DFT results

[DFT-r2SCAN] CaPdTe [No. 216]: hole effective mass (harmonic mean over directions) = 0.127 m0
[WC] V3Mo2 [No. 166]: theoretical E_gap = 0.00 eV